First-principles data

Ru–Cl bond scission in RuCl* to give Ru* and Cl* on O-modified Ru(0001) (11.8 O adatoms per nm²), 1.02 nm² cell by RPBE//rev-vdW-DF2 (remark: this method puts whole depositions too far uphill) -> energy of reaction with all species adsorbed separately 0.86 eV